[MACE-MPA-0 (machine-learned potential)] CoCu₃ in #123: volume = 12 Å³/atom
[RPBE] Be₃ZnSSe₃ in #160: volume = 18 Å³/atom